{"formula": "TaN", "sg": "P-6m2", "case": "isostructural with WC, tensile axis [0001], superposed isotropic pressure held at 8 GPa, remaining stresses relaxed, stress and strain with respect to the hydrostatically compressed crystal", "xc": "r2SCAN", "distance between the Ta-N neighbours that the load stretches most (at 12.5% tensile strain) [Å]": 2.310, "distance between the Ta-N neighbours that the load stretches most (at 15% tensile strain) [Å]": 2.333}